DFT results

Q: What does r2SCAN+rVV10 give for a single Mo adatom on TiN(111), with a full layer of NH in the places of the next N (remark: this method missed its lab check on metal adatoms; a lower site may have been missed; an idealized termination; one such structure, met by chance)?
A: The adsorption energy from the free atom, once it has entered or rearranged the surface is -4.440 eV.

Q: What does r2SCAN+rVV10 give for one adsorbed Al atom at an A-type step (square microfacet) of Al(111) with an alternating Al–Zn step edge (remark: this method missed its lab check on metal adatoms; the added element's arrangement is assumed; one such structure, met by chance)?
A: The adsorption energy from the free atom, once it has entered or rearranged the surface is -3.792 eV.

Q: What does PBEsol give for a single Sn adatom at a B step (with a triangular microfacet) of Ti(0001) (remark: the same calculation in r2SCAN+rVV10 missed its lab check on metal adatoms; one such structure, met by chance)?
A: The adsorption energy from the free atom, once it has entered or rearranged the surface is -5.653 eV.

Task: estimate the r2SCAN+rVV10 result for a single Co adatom on Cu(110) under 3% of biaxial tension (remark: this method missed its lab check on metal adatoms; one such structure, met by chance).
Answer: adsorption energy from the free atom, once it has entered or rearranged the surface -3.886 eV

Q: What does r2SCAN+rVV10 give for Ir adatom at a close-packed Pt(100) step (remark: this method missed its lab check on metal adatoms; the program warned about an electronic state; functionals disagree on its spin; one such structure, met by chance)?
A: The adsorption energy from the free atom, once it has entered or rearranged the surface is -6.459 eV.

Task: estimate the r2SCAN+rVV10 result for a single Os atom adsorbed on monolayer MoTe2 (remark: this method missed its lab check on metal adatoms; one such structure, met by chance).
Answer: adsorption energy from the free atom, once it has entered or rearranged the surface -5.209 eV